* (101) surface of α-cristobalite SiO2 with 4.9 Q³ silanols/nm², band of the O-H stretch of hydrogen-bonded OH bonded to Si (the lower in wavenumber of 2 such; one mode per cell) at the reacting site after the step O-HfCl3* + glycol → O-HfCl2(OCH2CH2OH)* + HCl (earlier: HfCl4 binds at O-H and loses Cl as HCl), cell area 1.6 nm²: PBEsol (remark: not checked against measurements; another conformer than in r2SCAN+rVV10; the product may have lower forms; rough, from few k-points) integrated IR absorption intensity per cell, summed over both in-plane polarisations 1300 km/mol